Simulation summary

Task: estimate the detailed balance with unit sticking on optB88-vdW//rev-vdW-DF2 result for MoCl5/Mo(321) (remark: the same calculation in rev-vdW-DF2 missed its lab check on binding energies; some starts fell apart, so it may be short-lived).
Answer: log10(kd/s⁻¹) for desorption at 200 °C -54.4, log10(kd/s⁻¹) for desorption at 300 °C -41.8 and log10(kd/s⁻¹) for desorption at 400 °C -32.9

Task: estimate the detailed balance with unit sticking on optB88-vdW//rev-vdW-DF2 result for surface-bound SiI4 on silicon-terminated tetragonal MoSi2(112) (remark: the same calculation in rev-vdW-DF2 missed its lab check on binding energies; an adsorbate has partly split; some starts fell apart, so it may be short-lived).
Answer: log10(kd/s⁻¹) for desorption at 200 °C -6.2, log10(kd/s⁻¹) for desorption at 300 °C -2.4 and log10(kd/s⁻¹) for desorption at 400 °C 0.3

Task: estimate the detailed balance with unit sticking on rev-vdW-DF2 result for Ru(CH2CHCHCH2)(PhEt) adsorbed on Ru(0001) (PhEt: ethylbenzene) (remark: this method missed its lab check on binding energies).
Answer: log10(kd/s⁻¹) for desorption at 200 °C -18.1, log10(kd/s⁻¹) for desorption at 300 °C -11.7 and log10(kd/s⁻¹) for desorption at 400 °C -7.2